r²SCAN run on InGaZnO4 in the amorphous state, Ga atom (bonded to 4 O; 3.35 Å from the defect) at an O vacancy holding two H (charge +2; as one H on metal and a hydroxyl; the missing O was bonded to 3 In and 1 Ga; nearest metals In at 2.1 Å, In at 2.2 Å, Ga at 2.3 Å, In at 2.4 Å and Ga at 3.4 Å) (remark: not checked against measurements; a learned potential made the glass; without the cell's charged background, about 0.2 eV higher per unit of positive charge; with the core hole its sign may differ) finished: initial-state gallium 1s core-electron binding energy minus its mean value in the film without defects = -0.04 eV, Ga 1s binding energy shift in the initial-state approximation, relative to the same atom without the defect = -0.12 eV